First-principles data

r²SCAN+rVV10 predicts that CoSi₂(111) (Fm-3m)/Ba₃P₄(010) (Fdd2) has a shortest film–substrate distance of 2.32 Å and an interface dipole potential of 2.21 eV. HSE06 with spin–orbit coupling gives an AlGaN (93.75% Al)/GaN heterostructure on AlN(0001) (remark: this method failed a lab check: barrier for holes) a valence band lineup (Al₀.₉₃₇₅Ga₀.₀₆₂₅N measured from GaN) of -0.862 eV. r²SCAN+rVV10 with HSE06 band edges gives Bi₂Al₄O₉(100) (Pbam) on a BaTiO₃(110) (P4mm) substrate a valence band lineup (Bi₂Al₄O₉ measured from BaTiO₃) of 0.196 eV and a conduction band lineup (Bi₂Al₄O₉ measured from BaTiO₃) of 0.771 eV. r²SCAN+rVV10 predicts that TiPtGe(100) (F-43m)/ZnTe(100) (F-43m), fit 2 has an ideal work of separation of 1.99 J/m2, a shortest film–substrate distance of 2.60 Å and an interface dipole potential of 0.364 eV. r²SCAN+rVV10 predicts that PdCu₃(110) (Pm-3m)/Ca₂SiO₄(010) (Pnma) (remark: this method failed a lab check: work of separation) has an ideal work of separation of 1.24 J/m2. r²SCAN+rVV10 gives AgAlTe₂(101) (I-42d)/Ca₂PI(0001) (R-3m) an ideal work of separation of 0.360 J/m2, a shortest film–substrate distance of 2.64 Å and an interface dipole potential of 0.496 eV. r²SCAN+rVV10 with HSE06 band edges predicts that Si₃N₄(11-20) (P6₃/m) on a TiO₂(110) (P4₂/mnm) substrate has a valence band lineup (Si₃N₄ measured from TiO₂) of -0.362 eV and a conduction band lineup (Si₃N₄ measured from TiO₂) of 2.05 eV. r²SCAN+rVV10 with HSE06 band edges gives WS₂(0001) (P6₃/mmc) on a Sr₃Ti₂O₇(001) (I4/mmm) substrate a valence band lineup (WS₂ measured from Sr₃Ti₂O₇) of -0.310 eV and a conduction band lineup (WS₂ measured from Sr₃Ti₂O₇) of -2.26 eV. r²SCAN+rVV10 gives TiGe₂(001) (Fddd)/W(111) (Im-3m), fit 4 an ideal work of separation of 4.06 J/m2, a shortest film–substrate distance of 2.46 Å and a ΔΦ (TiGe₂ relative to W) of 0.0245 eV. r²SCAN+rVV10 with HSE06 band edges gives CdZnTe₂(100) (P-4m2) [zincblende (110)] covered by TaP(101) (I4₁md), fit 2 (remark: this method failed a lab check: a barrier's change between two metals on one substrate) a Schottky barrier height for electrons of 0.512 eV and a Schottky barrier height for holes of 1.02 eV. r²SCAN+rVV10 predicts that Na(100) (Im-3m)/Fe₄N(100) (Pm-3m) has an ideal work of separation of 1.29 J/m2, a shortest film–substrate distance of 2.95 Å and a ΔΦ (Na relative to Fe₄N) of -1.51 eV. r²SCAN+rVV10 predicts that AcOCl(001) (P4/nmm)/MoTe₂(0001) (P6₃/mmc) has an ideal work of separation of 0.257 J/m2, a shortest film–substrate distance of 3.69 Å and an interface dipole potential of 0.00264 eV. r²SCAN+rVV10 gives Im-3m Ta(100) on Pmn21 AgCd2GaS4(100) (remark: this method failed a lab check: work of separation) an ideal work of separation of 3.11 J/m2. r²SCAN+rVV10 predicts that R-3m RbHoO2(0001) on Fm-3m CaF2(111), fit 2 has an ideal work of separation of 0.155 J/m2, a shortest film–substrate distance of 3.23 Å and an interface dipole potential of -0.174 eV. r²SCAN+rVV10 with HSE06 band edges predicts that Ca₄Bi₂O(001) (I4/mmm) on a Si(111) (Fd-3m) substrate, fit 3 has a valence band lineup (Ca₄Bi₂O measured from Si) of -0.0890 eV and a conduction band lineup (Ca₄Bi₂O measured from Si) of -0.282 eV. r²SCAN with HSE06 band edges gives V₃Si/In₂AsP(001) (remark: this method failed a lab check: a barrier's change between two contacts on one III–V crystal; this method failed a lab check: a barrier's change between two nitrides or other such compounds on Si or Ge) a Schottky barrier height for electrons of -0.0557 eV and a Schottky barrier height for holes of 0.806 eV. r²SCAN+rVV10 predicts that Bi₄Ge₃O₁₂(110) (I-43d)/InP(110) (F-43m) has an ideal work of separation of 0.800 J/m2, a shortest film–substrate distance of 2.06 Å and an interface dipole potential of -0.409 eV. r²SCAN+rVV10 with HSE06 band edges gives GaAs(111)A (F-43m) on a Bi₂Se₃(0001) (R-3m) substrate, fit 2 a valence band lineup (GaAs measured from Bi₂Se₃) of 1.08 eV and a conduction band lineup (GaAs measured from Bi₂Se₃) of 2.16 eV. r²SCAN+rVV10 with HSE06 band edges gives R-3m PtCoO2(11-20) on C2/c Y2SiO5(10-1) (remark: this method failed a lab check: a barrier's change between two metals on one substrate) a Schottky barrier height for electrons of 3.07 eV and a Schottky barrier height for holes of 3.49 eV. r2SCAN meta-GGA predicts that FeN (iron mononitride) (F-43m, no. 216) has a formation energy per atom of -0.15 eV atom⁻¹. r²SCAN+rVV10 gives ZrSi(010) (Cmcm)/ZrO₂(111) (Fm-3m), fit 2 (remark: this method failed a lab check: work of separation) an ideal work of separation of 0.782 J/m2. r²SCAN+rVV10 predicts that the (100) surface plane of alpha-gallium oxide hydroxide (Pnma, no. 62) has a surface energy per unit area of 0.83 J/m2. r²SCAN+rVV10 with HSE06 band edges predicts that Au(001) on B2O3(01−11) (trigonal boria structure) has a Schottky barrier height for electrons of 3.67 eV. HSE06 with spin–orbit coupling predicts that a Zn₀.₃₇₅Cd₀.₆₂₅S₀.₀₆₂₅Se₀.₉₃₇₅/AlAsSb (50% Sb) heterostructure on ZnS₀.₂₅Te₀.₇₅(110) has a valence band lineup (Zn₀.₃₇₅Cd₀.₆₂₅S₀.₀₆₂₅Se₀.₉₃₇₅ measured from AlAs₀.₅Sb₀.₅) of -0.994 eV, a calculated energy gap of Zn₀.₃₇₅Cd₀.₆₂₅S₀.₀₆₂₅Se₀.₉₃₇₅ of 1.66 eV and a calculated energy gap of AlAs₀.₅Sb₀.₅ of 1.56 eV.